Calculated properties

According to DFT (r2SCAN), Sc at the Σ = 9 (221)[1$\bar{1}$0] symmetric tilt grain boundary in bcc Mo (on Mo sites, solute coverage 3.36 atoms/nm²) has a shortest Sc-Mo distance of 2.79 Å, a Bader charge of the Sc solute of 1.47 e and an expansion normal to the boundary, relative to the clean one of 0.09 Å.